Calculated properties

Crystal & Space group & Method & Remark & Result \\
\hline
orthorhombic FrAuO2 & Cmcm & hybrid DFT (HSE06) & - & calculated smallest valence-to-conduction band separation at the same k-point 3.65 eV; bandgap calculated with spin–orbit coupling (SOC) 3.32 eV; calculated spin-orbit-corrected direct band-gap energy 3.67 eV \\
Cs$_2$KPb$_2$Cl$_7$ & I4/mmm, #139 & hybrid DFT (HSE06) & - & calculated smallest valence-to-conduction band separation at the same k-point 3.22 eV; bandgap calculated with spin–orbit coupling (SOC) 2.18 eV; calculated spin-orbit-corrected direct band-gap energy 2.18 eV \\
PrSmNBr$_3$ & C2/m, #12 & r2SCAN+rVV10 & 4f levels left out & calculated smallest valence-to-conduction band separation at the same k-point 2.53 eV \\
Cs$_5$SbO & Immm, #71 & hybrid DFT (HSE06) & - & calculated smallest valence-to-conduction band separation at the same k-point 0.97 eV; bandgap calculated with spin–orbit coupling (SOC) 0.89 eV; calculated spin-orbit-corrected direct band-gap energy 0.91 eV \\